Calculated properties

CoNi4Cu3 (space group P2/m) by PBEsol+DMFT -> largest persistent d-electron local moment in the paramagnet 1.176 Bohr magnetons, max. instantaneous d moment 1.681 Bohr magnetons, quasiparticle mass renormalization 2.517
Al4MnCu (space group P4/mmm) by PBEsol+DMFT -> theoretical electronic band gap 0.0 eV
Cu5Al6 (space group Immm) by HSE12s -> density of electronic states g(E) within roughly 0.4 eV on either side of the Fermi level 0.237 states/eV per atom
LuFeSi (space group Pnma) by DFT (LDA) (remark: doubtful: it includes the strain energy of another functional's geometry) -> formation energy from the elements -0.7 eV atom⁻¹